{"formula": "film of a-GaNbO4 on 4H-SiC", "xc": "r2SCAN with hybrid band edges", "remark": "a learned potential made the glass; this method failed a lab check: barrier for electrons", "conduction-band edge of GaNbO4 above that of 4H-SiC [eV]": 0.039}
{"formula": "manganese aluminum germanide", "sg": "Amm2, #38", "xc": "r2SCAN with spin–orbit coupling", "anisotropy constant K [MJ/m³]": 0.11, "magneto-crystalline anisotropy energy E_MCA [meV per magnetic atom]": 0.034, "expt.": "MnAlGe (tetragonal, P4/nmm): magnetic anisotropy constant 0.53 MJ/m³ (single crystal, 298 K, K1, easy axis c, magnetization curves)"}